Compound  Case  Theory  Remark  Result
the reaction AlH3(N(CH3)3)* → AlH2(N(CH3)3)* + H* on Al/Sc-terminated Al3Sc(111) precovered with 10.3 Sc per nm²  1.16 nm² cell  harmonic transition-state theory on r2SCAN+rVV10//rev-vdW-DF2  the same calculation in rev-vdW-DF2 missed its lab check on clean surfaces' barriers; may include the slab's own magnetism; it may split as it lands; the saddle has no imaginary mode on a rigid slab; may be too fast, as any rise to the separated fragments isn't counted  log10 of the forward rate constant in s⁻¹ (200 °C) 12.2; log10 of the forward rate constant in s⁻¹ (300 °C) 12.3; log10 of the forward rate constant in s⁻¹ (400 °C) 12.4
InGaZnO<sub>4</sub> in the amorphous phase  O atom (bonded to 1 In, 2 Ga and 1 Zn; 2.85 Å from the defect) at interstitial H (charge -1; as H on metal; nearest metals Zn at 1.6 Å, Zn at 1.7 Å, Ga at 2.5 Å, Ga at 2.8 Å and In at 3.5 Å)  LAK on r2SCAN geometries  such values missed their lab check; a learned potential made the glass; usually not the lowest form at this charge; includes a lasting rearrangement of the glass  quadrupole coupling C_Q of ¹⁷O -2.97 MHz
intact Si–O bond close to the interface between amorphous SiO<sub>2</sub> and the amorphous InGaZnO<sub>4</sub> beneath it (model 2)  0.8 Å into the amorphous SiO2 from interface 2, total charge 0, reaction: Si-O + H2 → Si-H + H-O  RPBE + transition-state theory with a kT/h prefactor  one path at one site in one model; more than one step, with one saddle converged; no saddle lies above both ends; not checked against measurements  log10 of the zero-point-corrected forward rate per second (at 125 °C) -0.2; log10 of the zero-point-corrected forward rate per second (at 400 °C) 5.4
hydroxylated (010) face of beta-Ga<sub>2</sub>O<sub>3</sub> bearing 5.8 terminal and 5.8 bridging OH groups per square nanometer  C atom (in C9H24HfN3; bonded to 2 H, N and C; one of 3 alike) of the adsorbed product of the step O-H* + Hf(NEtMe)4 → O-Hf(NEtMe)3* + HNEtMe, θ = 0.73 nm⁻²  PBEsol ΔSCF on r2SCAN+rVV10 geometries  its lab check passed, but had no case like this; the product may have lower forms  core-level C 1s binding energy (from the vacuum level of the adsorbate-free surface, calibrated to one measured line) 289.82 eV
gas-phase dissociation Ru(chd)(CO)⁻ → Ru(chd)⁻ + CO  chd: 1,3-cyclohexadiene  ωB97M-V//ωB97X-D3(BJ)  not checked against measurements  dissociation energy at 0 K 2.55 eV
the gas-phase dissociation SiH2(NMe3)⁺ → SiH(NMe3)⁺ + H  -  ωB97M-V//ωB97X-D3(BJ)  not checked against measurements  dissociation energy at 0 K 2.51 eV
bare C54-TiSi<sub>2</sub>(001) slab  inhibitor layer of acetylacetone (enol) (bound by Hacac → C5H7O2* + H*), lateral cell area 1.57 nm², 0.6 molecules per square nanometre  r2SCAN+rVV10  the slab has a lower form  fraction of the surface covered by the molecules' van der Waals spheres 0.23; diameter of the widest opening 8.7 Å; mean height of the molecules' top atoms above the surface 5.0 Å
one H2 molecule on free-standing graphene with a six-atom hole (one ring) whose 6 rim atoms each carry one H  -  transition-state theory on r2SCAN+rVV10  not checked against measurements; rough, by a factor of ten or more; no tunnelling  log10 of the rate of crossing the barrier through the sheet in s⁻¹ (per opening, from the gas at 1 bar, 25 °C) -4.4; log10 of the prefactor for crossing the barrier through the sheet in s⁻¹ (per opening, from the gas at 1 bar, 25 °C) 5.1; log10 of the rate of crossing the barrier through the sheet in s⁻¹ (per opening, from the gas at 1 bar, 400 °C) 1.9; log10 of the prefactor for crossing the barrier through the sheet in s⁻¹ (per opening, from the gas at 1 bar, 400 °C) 6.1